Computed values

Q: What does DFT (r2SCAN) give for SrBiPO₆ (space group P312)?
A: The mass density is 5.822 g/cc, the ⟨d_NN⟩ is 1.861 angstrom, the a-axis lattice constant is 5.117 angstrom, the c is 5.327 angstrom and the Sr-site bond length averaged over the 6 nearest neighbours is 2.538 angstrom.